Simulation summary

formula  space group  functional  remark  result
Al$_{3}$AuCuNiZr$_{3}$  No. 174  PET-OMat-S (machine-learned potential)  -  VRH shear modulus G 53.23 GPa; Young's modulus (Voigt–Reuss–Hill average) 139.6 GPa; elastic stiffness constant C$_{11}$ 183.9 GPa; elastic stiffness constant C$_{12}$ 71.73 GPa; elastic stiffness constant C$_{13}$ 111.7 GPa; elastic stiffness constant C$_{33}$ 153.3 GPa
Cl$_{3}$Rb  No. 166  MACE-MPA-0+D3(BJ) (machine-learned potential)  without LO-TO splitting  highest optical phonon frequency at Γ 270 cm^-1